Ag2 Cu1 Ta1 Te4 (space group P-42m) was studied in HSE06, where its calculated band gap equals 1.83 eV.